DFT results

- wurtzite AlN [P63mc], Tc on Al's site, charge +2, spin 1, about C3v symmetry, nucleus: N with 4 Al at 1.87 to 1.90 Å, 3.7 Å from the atom with the most spin, mean of 6 alike: r2SCAN on HSE06 geometries (remark: in a test radical the isotropic part was over 25% off the all-electron value) isotropic ¹⁴N hyperfine coupling a 0.47 MHz, axial ¹⁴N hyperfine coupling b (A∥ = a + 2b) 0.14 MHz
- wurtzite GaN [P6_3mc], fluorine-boron pair (F_{N}–B_{Ga}), charge +1, spin 1/2, about C1 symmetry, nucleus: N with 4 Ga at 1.94 to 1.96 Å, 1.96 Å from the atom with the most spin: PBEsol on HSE06 geometries (remark: this charge is never the stable one) isotropic ¹⁴N hyperfine coupling a 22.9 MHz, axial ¹⁴N hyperfine coupling b (A∥ = a + 2b) 2.03 MHz, quadrupole coupling eQVzz/h of ¹⁴N 0.31 MHz, net spin on the atom (in its Voronoi cell) 0.048 electrons
- c-BN, substitutional iron on the boron site, charge 0, spin 5/2, about Td symmetry, nucleus: N with 3 B at 1.53 Å and 1 Fe at 1.81 Å, 1.81 Å from the atom with the most spin, mean of 4 alike: DD-PBE0 on HSE06 geometries isotropic ¹⁴N hyperfine coupling a 2.03 MHz, axial ¹⁴N hyperfine coupling b (A∥ = a + 2b) 1.77 MHz, quadrupole coupling eQVzz/h of ¹⁴N -1.67 MHz, net spin on the atom (in its Voronoi cell) 0.178 electrons